First-principles data

r2SCAN gives an ultrathin sheet of Sn3TeSeS4 a formation energy from the elements of -0.40 eV atom⁻¹.